According to HSE06+D3(BJ), a 2D slab of rhombohedral Ti2PS2 (space group R-3m) (2 layers thick) has a calculated VBM–CBM gap of 0.00 eV.
At the DFT (PBEsol) level, the (11-20) surface of Ba2SeTe (space group R-3m) (4.8 Å film) shows a calculated VBM–CBM gap of 2.47 eV.
According to HISS, monoclinic NiAu5In4 (space group C2/m) has a calculated VBM–CBM gap of 0.00 eV.
According to HSE12s, rhombohedral Y7LuC3N (space group R3m) has a calculated VBM–CBM gap of 0.00 eV.
At the hybrid DFT (HSE06) level, α-LaS2 shows a calculated VBM–CBM gap of 1.33 eV.
At the hybrid DFT (HSE06) level, tetragonal Ag7Cu3 (101) (space group P4/mmm) (8.4-Å-thick slab) shows a calculated VBM–CBM gap of 0.00 eV.
At the HISS level, tetragonal Ra2GeO4 (space group I4/mmm) shows a calculated VBM–CBM gap of 4.64 eV.
At the hybrid DFT (HSE06) level, monoclinic Au4Ag3In2 (001) (space group C2/m) (8.4-Å-thick slab) shows a calculated VBM–CBM gap of 0.00 eV.
At the DFT (PBEsol) level, tetragonal Sr2CuGe2O7 (100) (space group P-42_1m) (4.1-Å-thick slab) shows a calculated VBM–CBM gap of 0.81 eV.
In the lab, bulk LiZnAs (F-43m) shows a band gap of 1.5 eV (direct). At the HISS+SOC level, half-Heusler LiZnAs (110) (space group F-43m) (12.5-Å-thick slab) shows a calculated VBM–CBM gap of 1.88 eV.
According to hybrid DFT (HSE06), monoclinic YPdGe2 (110) (space group P2_1/m) (8.6-Å-thick slab) has a calculated VBM–CBM gap of 0.00 eV.
At the hybrid DFT (HSE06) level, the (010) surface of Cu2InSe2S (space group Cc) (11.7 Å film) shows a calculated VBM–CBM gap of 0.00 eV.
At the DFT (PBEsol) level, tetragonal UMn4P2 (001) (space group P4_2/mnm) (3.6-Å-thick slab) (remark: doubtful) shows a calculated VBM–CBM gap of 0.00 eV.
According to hybrid DFT (HSE06), tetragonal CaGa2Al2 (space group P4/nmm) has a calculated VBM–CBM gap of 0.00 eV.
At the WC level, the (11-20) surface of Sc4Pt3Ga (space group R-3m) (11.6 Å film) shows a calculated VBM–CBM gap of 0.00 eV.
Measurements on In3Sn (I4/mmm) find a band gap of 0 eV (a metal, no gap). According to HISS, cubic In3Sn (space group Pm-3m) has a calculated VBM–CBM gap of 0.00 eV.